Computed values

Q: What does PET-OMat-S (machine-learned potential) give for HgBa4 (space group I4/m, tetragonal)?
A: The lowest zone-centre optic mode frequency (negative when imaginary) is 38.92 cm^-1.

Q: What does r2SCAN meta-GGA give for Sc2O3 (space group C2/m, monoclinic)?
A: The lowest zone-centre optic mode frequency (negative when imaginary) is 104.3 cm^-1.

Task: estimate the PET-OMAD-S (machine-learned potential) result for Sn2PbZnP3Sb (space group P1, triclinic).
Answer: lowest zone-centre optic mode frequency (negative when imaginary) 49.83 cm^-1

Task: estimate the DFT (PBEsol) result for BaSrAl2Ga2O8 (space group P-3) (+1% biaxial strain in the (0001) plane).
Answer: lowest zone-centre optic mode frequency (negative when imaginary) 40.33 cm^-1, ⟨ε∞⟩ 3.324, n∞ (orientational average) 1.823 and birefringence (ne − no) -0.057

Q: What does DFT (PBEsol) give for ordered Ga0.8Al0.2 (space group C2/m, monoclinic)?
A: The lowest zone-centre optic mode frequency (negative when imaginary) is 73.70 cm^-1.

Task: estimate the DFT-LDA result for AgRhMg4 (space group P4/mmm, tetragonal).
Answer: lowest zone-centre optic mode frequency (negative when imaginary) 66.32 cm^-1

Task: estimate the r2SCAN meta-GGA result for WMo2 (space group P-1) (+3% biaxial strain in the (010) plane, other dimensions held).
Answer: lowest zone-centre optic mode frequency (negative when imaginary) 109.4 cm^-1

Q: What does r2SCAN+D3(BJ) give for In2BiSbSe4Te2 (space group Cm)?
A: The lowest zone-centre optic mode frequency (negative when imaginary) is 37.91 cm^-1.

Task: estimate the MACE-MPA-0 (machine-learned potential) result for Nb2Ba2Se2OF2 (space group I4/mmm, tetragonal).
Answer: lowest zone-centre optic mode frequency (negative when imaginary) -83.98 cm^-1

Q: What does DFT-LDA give for Rh2CaO6 (space group P-31m, trigonal) (remark: doubtful)?
A: The lowest zone-centre optic mode frequency (negative when imaginary) is 139.9 cm^-1.

Task: estimate the SevenNet-0 (machine-learned potential) result for Ag6TeO6 (space group R-3, rhombohedral) (remark: doubtful: it relaxed to a cell whose proportions differ from the given one's by over 8%).
Answer: lowest zone-centre optic mode frequency (negative when imaginary) 38.29 cm^-1

Q: What does SevenNet-0 (machine-learned potential) give for Sn2NiCuPd (space group P3m1, trigonal)?
A: The lowest zone-centre optic mode frequency (negative when imaginary) is 51.43 cm^-1.

Q: What does r2SCAN meta-GGA give for SnGa4Sb2Te (space group I-42m, tetragonal) (at 8 gigapascals)?
A: The lowest zone-centre optic mode frequency (negative when imaginary) is 36.58 cm^-1.

Q: What does r2SCAN+D3(BJ) give for ordered AuBr1.5Cl0.5 (space group Pm, monoclinic) (at 8 gigapascals)?
A: The lowest zone-centre optic mode frequency (negative when imaginary) is 51.65 cm^-1.

Q: What does r2SCAN meta-GGA give for ordered BeS0.5Te0.5 (space group I-42d, tetragonal) (under biaxial strain of +3.6% in the (001) plane, other dimensions fixed)?
A: The lowest zone-centre optic mode frequency (negative when imaginary) is 124.5 cm^-1, the ⟨ε∞⟩ is 6.035, the n∞ (orientational average) is 2.457 and the birefringence (ne − no) is -0.021.

Q: What does r2SCAN+D3(BJ) give for NaHClBr (space group Cm, monoclinic) (ε_biax = +0.75% in the (100) plane)?
A: The lowest zone-centre optic mode frequency (negative when imaginary) is 75.12 cm^-1, the ⟨ε∞⟩ is 2.508 and the n∞ (orientational average) is 1.584.

Task: estimate the PET-MAD-S 1.6 (machine-learned potential) result for In2Al2NAs3 (space group P3m1) (on the lattice of In2Al2NP3).
Answer: lowest zone-centre optic mode frequency (negative when imaginary) 40.58 cm^-1

Q: What does vdW-DF3-opt2 give for rock-salt InSe (space group Fm-3m) (+0.75% biaxial strain in the (001) plane)?
A: The lowest zone-centre optic mode frequency (negative when imaginary) is 84.24 cm^-1.

Q: What does DFT (PBEsol) give for Zr3IrCoNiAl3 (space group P-6)?
A: The lowest zone-centre optic mode frequency (negative when imaginary) is 129.4 cm^-1, the basal-plane ρe-ph at room temperature is 123.3 μΩ-cm, the c-axis electron-phonon resistivity at room temperature is 18.24 μΩ-cm, the electron-phonon coupling constant λ is 0.349 and the electronic mean free path ℓ at room temperature is 4.477 nm.

Task: estimate the PET-MAD-S 1.6 (machine-learned potential) result for PdNaCsH2 (space group I4mm, tetragonal).
Answer: lowest zone-centre optic mode frequency (negative when imaginary) -29.33 cm^-1

Q: What does r2SCAN meta-GGA give for LaRu2SiAs (space group I4mm) (-1% biaxial strain in the (001) plane)?
A: The lowest zone-centre optic mode frequency (negative when imaginary) is 117.5 cm^-1.

Task: estimate the HSE06 hybrid DFT result for InGa2P2Sb (space group Imm2) (-2.25% uniaxial strain along [010], other dimensions held).
Answer: lowest zone-centre optic mode frequency (negative when imaginary) 51.65 cm^-1

Task: estimate the HISS+SOC result for CuNiTe (space group F-43m, cubic) (ε_biax = -3% in the (001) plane).
Answer: lowest zone-centre optic mode frequency (negative when imaginary) 107.8 cm^-1

Q: What does HSE06 hybrid DFT give for IrTaSr (space group P4/nmm, tetragonal)?
A: The lowest zone-centre optic mode frequency (negative when imaginary) is 79.13 cm^-1.